HSE06 predicts that Ga$_4$N$_3$Sb (space group P3m1) (in the Ga$_4$N$_3$As lattice) has a density of states within about 0.2 eV of the Fermi level of 0.209 states/eV per atom.
HSE06 predicts that LaTiGaGe2 (space group I-4m2) (remark: doubtful: the average over energy may be far from the value at the Fermi level itself, and can even change the other way) has a density of states within about 0.2 eV of the Fermi level of 0.446 states/eV per atom.
HISS+SOC gives ZrGe (space group Cmcm) a density of states within about 0.2 eV of the Fermi level of 0.283 states/eV per atom and a mean Fermi velocity of 4.379 10⁵ m/s.
OFR2 gives MoSi (space group P2$_1$3) a density of states within about 0.2 eV of the Fermi level of 0.673 states/eV per atom.